Within PET-OMAD-S (machine-learned potential), cubic LuPt7 (Fm-3m, #225) is found to have a G_Hill of 62.76 GPa, a Hill-averaged Young's modulus of 171.6 GPa, a C11 of 273.2 GPa, a C12 of 185.5 GPa, a C44 of 79.81 GPa and a Poisson's ratio from the Hill-averaged bulk and shear moduli of 0.367.
Within PET-OMAD-S (machine-learned potential), trigonal Au4Ga3Sb3 (P3m1, #156) is found to have a G_Hill of 6.82 GPa, a Hill-averaged Young's modulus of 19.92 GPa, a C11 of 104.4 GPa, a C12 of 75.51 GPa, a C13 of 71.43 GPa and a C33 of 113.2 GPa.
Within PET-OMat-S (machine-learned potential), CoPd2RuGe8 (C2) is found to have a G_Hill of 36.49 GPa, a Hill-averaged Young's modulus of 99.03 GPa, a Poisson's ratio from the Hill-averaged bulk and shear moduli of 0.357, a longitudinal sound speed in the polycrystalline material of 4.547 km s⁻¹, an isotropic aggregate VS of 2.144 km s⁻¹ and an elastic Debye temperature θD of 281.4 K.
Within MACE-MPA-0 (machine-learned potential), tetragonal MgNi6Ga (P4/mmm, #123) is found to have a G_Hill of 65.70 GPa, a Hill-averaged Young's modulus of 170.7 GPa, a C11 of 191.7 GPa, a C12 of 114.5 GPa, a C13 of 119.8 GPa and a C33 of 183.2 GPa.
tetragonal FeIrNi6 (P4/mmm, #123) was studied in PET-OMat-S (machine-learned potential), where its G_Hill equals 88.33 GPa, its Hill-averaged Young's modulus equals 230.1 GPa, its C11 equals 343.6 GPa, its C12 equals 88.81 GPa, its C13 equals 155.9 GPa and its C33 equals 258.1 GPa.
Within PET-OMat-S (machine-learned potential), MgTaCo2 (Fm-3m) is found to have a G_Hill of 78.19 GPa, a Hill-averaged Young's modulus of 202.7 GPa, a C11 of 246.2 GPa, a C12 of 125.1 GPa, a C44 of 92.78 GPa and a Poisson's ratio from the Hill-averaged bulk and shear moduli of 0.296.
Within PET-OMat-S (machine-learned potential), hexagonal Ni3AuIn2 (P6/mmm, #191) is found to have a G_Hill of 36.26 GPa, a Hill-averaged Young's modulus of 97.91 GPa, a C11 of 165.0 GPa, a C12 of 100.8 GPa, a C13 of 67.84 GPa and a C33 of 178.4 GPa.
Within SevenNet-0 (machine-learned potential), Sr5Cd (P4/mmm) is found to have a G_Hill of 7.92 GPa, a Hill-averaged Young's modulus of 20.15 GPa, a C11 of 28.51 GPa, a C12 of 5.27 GPa, a C13 of 10.53 GPa and a C33 of 23.28 GPa.
cubic CrFeRhGe (F-43m, #216) was studied in MACE-MPA-0 (machine-learned potential) (remark: doubtful: the cell is unstable against strain in DFT), where its G_Hill equals 26.36 GPa, its Hill-averaged Young's modulus equals 75.18 GPa, its C11 equals 172.1 GPa, its C12 equals 167.9 GPa, its C44 equals 77.98 GPa and its Poisson's ratio from the Hill-averaged bulk and shear moduli equals 0.426.
hexagonal HfNiGe (P-62m, #189) was studied in PET-OMat-S (machine-learned potential), where its G_Hill equals 60.73 GPa, its Hill-averaged Young's modulus equals 161.0 GPa, its energy per atom referenced to the Pnma structure equals 55.62 meV/atom, its Poisson's ratio from the Hill-averaged bulk and shear moduli equals 0.325, its longitudinal sound speed in the polycrystalline material equals 4.593 km s⁻¹ and its isotropic aggregate VS equals 2.338 km s⁻¹.
Cd2Cu5S7 (R3m) was studied in PET-OMat-S (machine-learned potential), where its G_Hill equals 11.49 GPa, its Hill-averaged Young's modulus equals 32.68 GPa, its C11 equals 86.86 GPa, its C12 equals 61.61 GPa, its C13 equals 54.59 GPa and its C33 equals 118.6 GPa.
Within SevenNet-l3i5 (machine-learned potential), orthorhombic CdMg4SeTe4 (Imm2, #44) is found to have a G_Hill of 12.09 GPa, a Hill-averaged Young's modulus of 32.18 GPa, a Poisson's ratio from the Hill-averaged bulk and shear moduli of 0.331, a longitudinal sound speed in the polycrystalline material of 3.473 km s⁻¹, an isotropic aggregate VS of 1.745 km s⁻¹ and an elastic Debye temperature θD of 180.9 K.
Within MACE-MPA-0 (machine-learned potential), orthorhombic La3Ag2NiGa2Sn (Ima2, #46) is found to have a G_Hill of 27.45 GPa, a Hill-averaged Young's modulus of 71.43 GPa, a highest Γ-point phonon frequency of the simulation cell of 164.6 cm-1, a total energy with respect to the Amm2-ordered phase of -0.733 meV/atom, a Poisson's ratio from the Hill-averaged bulk and shear moduli of 0.301 and a longitudinal sound speed in the polycrystalline material of 3.594 km s⁻¹.
monoclinic Se2Br (C2/m, #12) (lattice fixed to that of Se2Cl) was studied in r2SCAN+D3(BJ), where its G_Hill equals 15.31 GPa, its Hill-averaged Young's modulus equals 40.56 GPa and its Poisson's ratio from the Hill-averaged bulk and shear moduli equals 0.324.
Ti3Nb3Pt2 (Pmm2) was studied in PET-OMat-S (machine-learned potential), where its G_Hill equals 77.65 GPa, its Hill-averaged Young's modulus equals 203.1 GPa, its Poisson's ratio from the Hill-averaged bulk and shear moduli equals 0.308, its longitudinal sound speed in the polycrystalline material equals 5.284 km s⁻¹, its isotropic aggregate VS equals 2.784 km s⁻¹ and its elastic Debye temperature θD equals 361.6 K.
RhCu4Al5 (C2/m) was studied in MACE-MPA-0 (machine-learned potential), where its G_Hill equals 66.54 GPa, its Hill-averaged Young's modulus equals 169.8 GPa, its Poisson's ratio from the Hill-averaged bulk and shear moduli equals 0.276, its longitudinal sound speed in the polycrystalline material equals 6.120 km s⁻¹, its isotropic aggregate VS equals 3.403 km s⁻¹ and its elastic Debye temperature θD equals 465.7 K.